We ran r2SCAN+rVV10 on a surface Cl atom (bonded to Ge, and to Ga of the adsorbate; 0.1 Å above the adsorbate-free surface's top heavy atom) beside reacted GaEt3 (split into C4H10ClGa (with Cl from the slab, on Cl) and C2H5 (on Ge)) on Si0.5Ge0.5(100)-2×1 with 1 ML of Cl (one on every dimer atom) (adsorbed at an areal density of 0.82/nm²) (remark: one random arrangement of the alloy; other products may be lower) and found that its bond length Cl-Ge is 2.26 Å and its bond length Cl-Ga (to the adsorbate) is 2.53 Å. We ran rev-vdW-DF2 on the reaction W((CH3)3CN)2(N(CH3)2)2(g) + 2 SiCl4(g) + 5 H2(g) → WSi2(s) + 2 CH3C(CH2)CH3(g) + 2 CH3NCH2(g) + 8 HCl(g) + 2 NH3(g) (remark: this method missed its lab check, putting depositions too far uphill) and found that its electronic reaction energy is 7.65 eV, its reaction free energy with each gas at 1 bar (200 °C) is 2.77 eV, its reaction free energy with each gas at 1 bar (300 °C) is 1.79 eV and its reaction free energy with each gas at 1 bar (400 °C) is 0.81 eV. We ran CCSD(T)//ωB97X-D3(BJ) on the gas-phase dissociative electron attachment e⁻ + GaMe2(iBu) → GaMe(iBu)⁻ + CH3 (remark: not checked against measurements) and found that its thermochemical threshold energy at 0 K is 2.12 eV. We ran rev-vdW-DF2 on an ordered monolayer of the carboxylic acid C12H24O3 (R-COOH → RCOO* + ½ H2, R = 11-hydroxyundecyl) on bare (111)-oriented aluminum surface (surface density 3.63 molecules per nm², 1 in each cell) (remark: this kind of calculation missed its lab check; such tilts were far too large) and found that its tilt of the tails from the surface normal is 49 degrees. When a surface Zn atom (bonded to 4 O; 1.3 Å below the adsorbate-free surface's top heavy atom) beside intact adsorbed H2S on hydroxylated wurtzite ZnO(0001) (5.6 bridging OH/nm²) (adsorbed at an areal density of 0.92/nm²) is calculated with r2SCAN ΔSCF on r2SCAN+rVV10 geometries (remark: its lab check passed, but had no case like this; the slab has an unscreened polarization field; the slab's own field lowers the top's lines by roughly 0.2 eV against the substrate's; its calibration, in a metal, may not carry over; at best metastable, as a reacted form is lower; a bond of the surface opens), the core-level Zn 2p3/2 binding energy (from the vacuum level of the adsorbate-free surface, calibrated to one measured line) is 1024.72 eV. We ran r2SCAN+rVV10 on a single In adatom at an A step (with a square microfacet) of Pt(111) (remark: this method missed its lab check on metal adatoms; the slab's magnetism may be an artefact) and found that its adsorption energy at the step's foot, from the free atom (negative if bound) is -4.916 eV. When the aqueous cleavage of the Si-N bond of Si(NH2)3-NHSiH3 (a cluster model of silicon nitride) by HF with H3PO4 (3 further explicit waters, etchant at 1 mol/L, its parts already together, associative path) is calculated with PBE0-D3(BJ)/SMD//B3LYP-D4 (remark: this method missed its lab check), the Gibbs energy of the fifth transition state relative to the separated reactants (Si-N breaks, 25 °C) is -80.4 kJ/mol. When a barium-on-hafnium substitution adjacent to a barium-on-hafnium substitution (Ba_{Hf}–Ba_{Hf}) in monoclinic HfO2 [P21/c, No. 14] (defect charge 0, O site with CN = 3, host d(O–Hf) = 2.04–2.14 Å) is calculated with r2SCAN (remark: such values missed their lab check), the initial-state O 1s binding-energy shift from the perfect crystal (mean over 2 atoms 2.1 Å from the defect's centre) is 2.29 eV, the initial-state O 1s binding-energy shift from the perfect crystal (mean over 2 atoms 2.7 Å from the defect's centre) is -0.75 eV, the initial-state O 1s binding-energy shift from the perfect crystal (mean over 2 atoms 3.3 Å from the defect's centre) is 2.15 eV, the initial-state O 1s binding-energy shift from the perfect crystal (mean over 2 atoms 3.7 Å from the defect's centre) is -0.37 eV, the initial-state O 1s binding-energy shift from the perfect crystal (mean over 2 atoms 4.4 Å from the defect's centre) is -0.08 eV and the initial-state O 1s binding-energy shift from the perfect crystal (mean over 2 atoms 5.7 Å from the defect's centre) is 0.63 eV. We ran B3LYP-D4/C-PCM on the Ti-O cleavage reaction in the wet etch of Ti silicate by aqueous HF2⁻ (model cluster TiF3-OSi(OH)3) (3 added explicit waters, c(etchant) = 1 mol/L, via initial addition of the new group to the metal) (remark: this method missed its lab check; the metal has fewer neighbors than in many solids, so may react far more easily than its film; the metal may hold too few waters; ωB97M-V's barriers on metals are below measured ones; forms with a further bridge, which can be much lower, were left out) and found that its Gibbs energy rise at 25 °C (between the two points that set ωB97M-V's barrier) is 30.1 kJ/mol. When a rhodium-on-hafnium substitution (Rh_{Hf}) in ordered Hf0.5Zr0.5O2 [Pc, No. 7] (polar orthorhombic phase, Hf and Zr in alternate (001) planes, charge +1, spin 1, about C1 symmetry, nucleus: O with 1 Rh at 1.95 Å, 1 Hf at 2.07 Å and 1 Zr at 2.22 Å, 1.95 Å from the atom with the most spin) is calculated with DD-PBE0 on HSE06 geometries, the isotropic ¹⁷O hyperfine coupling a is -4.43 MHz, the axial ¹⁷O hyperfine coupling b (A∥ = a + 2b) is -5.95 MHz, the quadrupole coupling eQVzz/h of ¹⁷O is -6.47 MHz and the net spin on the atom (in its Voronoi cell) is 0.054 electrons. When the dissociation of adsorbed HCOOH into adsorbed HCOO and H on Cl-precovered Rh(211) (5.6 Cl atoms per nm²) (surface cell area 1.07 nm²) is calculated with r2SCAN+rVV10//rev-vdW-DF2 (remark: not checked against measurements; the slab's lower magnetic state isn't used), the reaction energy (each species adsorbed separately) is -0.34 eV. We ran HSE06 on r2SCAN geometries on an O atom (bonded to 1 In, 1 Ga and 1 Zn; to 1 In, 1 Ga and 2 Zn without the defect; 3.02 Å from the defect) at an O vacancy with one H 2.5 Å away (charge -1; as H on metal; the missing O was bonded to 2 In, 1 Ga and 1 Zn; the metals nearest to the vacant site are In at 1.8 Å, In at 1.9 Å, Ga at 2.3 Å, Zn at 2.5 Å and Zn at 3.7 Å) in amorphous oxide with a metal composition of In:Ga:Zn = 1:3:2 (remark: such values missed their lab check; a learned potential made the glass; metals trap two of the electrons, and in HSE06 such forms are almost never as stable as charge +1) and found that its quadrupole coupling C_Q of ¹⁷O is 4.06 MHz. When an O atom (bonded to H and C, and to 2 Ta of the surface) of intact adsorbed HCOOH on bare (110)-oriented tantalum surface (adsorbed at an areal density of 0.81/nm²) is calculated with r2SCAN+rVV10, the bond length O-H is 0.97 Å, the bond length O-C is 1.48 Å, the shortest bond length O-Ta (to the surface) is 2.23 Å, the longest bond length O-Ta (to the surface) is 2.45 Å and the height above the adsorbate-free surface's top heavy atom is 1.9 Å. When interfacial Mn at coincident Ir(111)/TiN(001) (one solute per 1.02 nm² of interface, lattice-matched at 16:11 surface cells with a 4.3° twist, mismatch strain of 3.6% and 0.3% taken up by TiN) is calculated with r2SCAN (remark: not checked against measurements; an idealized interface, with no sites tried inside the TiN), the free-surface segregation energy from a substitutional site in bulk Ir (negative if bound) (solute on the Ir fracture surface) is -0.29 eV. When Re6 cluster adsorbed on clean AlN(10-10) (before reaction with the surface) is calculated with r2SCAN+rVV10 (remark: this method missed its lab check; a larger cell may hold a lower, longer shape; the flat form isn't level), the energy of the heaped or upright form less the flat-lying form is 0.93 eV. When one impact of a neutral 25 eV Cl atom on amorphous SiO2 with free OH at a surface density of 1.4 groups/nm² (incidence ⊥ surface, O 0.34 Å off the incident axis at depth 0.6 Å, Si 1.46 Å off it at depth 1.2 Å, slab T = 0 K, depth from the top host atom (+ below, − above)) is calculated with r2SCAN molecular dynamics (remark: the slab is thin for this impact; one trajectory, not a mean; a learned potential made the glass), the depth of the projectile (at 37.7 fs) is 0.39 Å, the depth of the projectile (at 53.5 fs) is 0.80 Å, the depth of the projectile (at 95.8 fs) is 1.55 Å, the depth of the projectile (at 170 fs) is 1.37 Å, the depth of the projectile (at 207.2 fs) is 0.79 Å and the depth of the projectile (at 265.7 fs) is 0.01 Å.